Calculated properties

Fe2Si7GeAs3P5 [P1]
functional: HSE06
remark: doubtful: it includes the strain energy of another functional's geometry
mixing energy relative to Fe2Si8As3P5 and Fe2Ge8As3P5 in the P1 structure: 9.534 meV atom⁻¹